Computed values

r2SCAN ΔSCF on r2SCAN+rVV10 geometries predicts that an N atom (bonded to 2 C and Si, and to W of the surface) of intact adsorbed SiMe3(NMe2) on bare W(110) (coverage 0.88 per nm²) (remark: its lab check passed, but had no case like this) has an E$_B$(N 1s) (E$_F$ = 0, calibrated to one experimental line) of 399.62 eV. r2SCAN+rVV10 gives Sc-doped wurtzite AlN with Sc on 16.7% of cation sites ((0001) film at +2% biaxial strain, one quasi-random Al40Sc8N48 cell) (remark: the same calculation in HSE06 missed its lab check) a computed energy band gap (counting any defect levels) of 3.84 eV. transition-state theory on ωB97M(2)//PBE0-D3(BJ) gives the gas-phase reaction IrCl(CO)2 + NH3 → Ir(NH2)(CO)2 + HCl (remark: not checked against measurements; the saddle lies below the separated products; a lower saddle may have been missed; the barrier from the reactants' complex may be much higher) a log10 of the reaction frequency per molecule (s⁻¹) in 100 Pa of co-reactant at 200 °C of -3.2, a log10 of the reaction frequency per molecule (s⁻¹) in 100 Pa of co-reactant at 300 °C of -2.2 and a log10 of the reaction frequency per molecule (s⁻¹) in 100 Pa of co-reactant at 400 °C of -1.5. DD-PBE0 predicts that O_i in a-In-Ga-Zn-O (In:Ga:Zn = 2:1:2) (at a site where it rests at charge 0 as a peroxide ion, with O bonded to Zn at 2.00 Å, In at 2.14 Å, and O bonded to Zn at 1.93 Å, In at 2.27 Å) (remark: a learned potential made the glass; not checked against measurements, and a related check on crystals missed; a single hole may be bound too weakly; one site in one model) has an effective correlation energy U of -0.87 eV. r²SCAN predicts that a Ga atom (bonded to 4 O; 3.37 Å from the defect) at an O vacancy (charge 0; the missing O was bonded to 2 In and 2 Zn; nearest metals In at 1.7 Å, Zn at 1.9 Å, In at 2.1 Å, Zn at 2.1 Å and Ga at 3.4 Å) in amorphous InGaZnO4 of low density (5.24 g/cm³) (remark: not checked against measurements; a learned potential made the glass; with the core hole its sign may differ) has a Ga 1s XPS binding energy shift (initial-state approximation) referenced to the mean of all Ga sites in the defect-free film of 0.34 eV and an initial-state chemical shift of the Ga 1s XPS binding energy from the same atom's defect-free value of 0.17 eV. r²SCAN predicts that the $\mathrm{Pd_{Al}}$ defect in Al$_3$Pd$_2$ in P-3m1 (site of multiplicity 2 and symmetry 3m.) has a ΔV$_{rel}$, 135-site supercell of 1.5 Å^3 and a Bader charge of the Pd antisite atom of -0.90 e. r²SCAN gives the $\mathrm{Mn_{Si}}$ defect in zincblende Ge$_{0.5}$Si$_{0.5}$ (ordered model, neutral, 3 unpaired electrons) (remark: rough, as its electronic state depends on the k-points; sensitive to a small gap between the defect's levels) a Mn–Ge stretching force constant for the nearest Ge atom of 7.4 eV/Å² and a bond-stretching force constant between manganese and each of its 2nd to 4th closest germanium atoms of 5.6 eV/Å². ωB97M-V//ωB97X-D3(BJ) predicts that the gas-phase dissociation Si(iPr)3⁻ → Si(iPr)2 + iPr⁻ (remark: not checked against measurements) has a fragmentation energy at 0 K of 3.66 eV. ωB97X-D3(BJ) predicts that gaseous AsOF3 (name: trifluorooxoarsenic) has a Hirshfeld charge of the arsenic atom of 0.75 e, a Hirshfeld charge of the oxygen atom of -0.36 e and a Hirshfeld charge per F atom of -0.13 e. HSE06 ΔSCF on r2SCAN+rVV10 geometries gives an O atom (in C3H9HfO3; bonded to C and Hf) of the adsorbed product of the step O-H* + Hf(OMe)4 → O-Hf(OMe)3* + MeOH on monoclinic HfO$_2$(-111) hydroxylated to 2.3 bridged and 2.3 terminal OH groups/nm² (coverage 0.76 per nm²) (remark: not checked against measurements; the product may have lower forms) a change in oxygen 1s binding energy from that of oxygen bonded to carbon and hafnium in hafnium(IV) methoxide vapour of -0.11 eV. PBEsol on rescaled r2SCAN geometries gives a free-standing 0.64 nm thick (100) film of TiN in Fm-3m (3 atomic layers, with 5.6 N atoms/nm² adsorbed in an ordered layer on the top face, 300 K, current along [001]) (remark: not checked against measurements) a ballistic conductance divided by width (G$_b$/W) of 6.96 G₀/nm, a ballistic Landauer conductance per cross-sectional area G/A of 0.855 ×10¹⁵ S/m², a ballistic conductance per unit area relative to bulk of 0.755, a conductivity ratio σ/σ$_{bulk}$ assuming equal, constant relaxation times of 0.575 and a ballistic conductance ratio G/G$_{clean}$ (same crystallographic direction) of 0.789. RPBE on rescaled r2SCAN geometries gives the Ti–Ti solute pair (both atoms on Cu lattice sites) in Cu in Fm-3m (108-site supercell) (remark: not checked against measurements; the interaction reaches far, so further shells and periodic images may matter; only an order of magnitude, with no vibrational entropy) a log₁₀ K$_{pair}$ at 100 °C (dilute-limit equilibrium ratio of pair concentration to the product of isolated-solute concentrations, all per host atom) of 2.7 and a log₁₀ K$_{pair}$ at 400 °C (dilute-limit equilibrium ratio of pair concentration to the product of isolated-solute concentrations, all per host atom) of 2.0.